LAK on r2SCAN geometries gives an O atom (bonded to 3 In and 1 Zn; 4.00 Å from the defect) at an O vacancy holding one H (charge -1; as H on metal; the missing O was bonded to 1 In, 1 Ga and 1 Zn; nearest metals Ga at 1.4 Å, In at 1.7 Å, Zn at 2.2 Å, Zn at 3.3 Å and In at 3.5 Å) in glassy InGaZnO4 (remark: such values missed their lab check; a learned potential made the glass; metals trap two of the electrons, and in HSE06 such forms are almost never as stable as charge +1) a quadrupole coupling C_Q of ¹⁷O of 2.07 MHz.